a Ge dangling bond (backed by three O) with added H near the interface of GeO2 on Ge(111), 5.9 Å into the amorphous GeO2 from interface 2
functional: DFT (r2SCAN)
remark: one site in one model; a lower structure may be missing; not checked against measurements
binding energy of H referenced to interstitial H (4.7 Å into the amorphous GeO2), Fermi energy at the CBM of Ge, positive = bound: 1.44 eV